## Cu3Se2 (copper selenide) (P-421m), (100) slab, 6.2 Å thick film
DFT (PBEsol) results
surface energy per unit area: 1.15 J/m²

## ThSb (thorium antimonide) (Fm-3m), (001) slab, 12.6 Å thick film
r2SCAN meta-GGA results
surface energy per unit area: 0.66 J/m²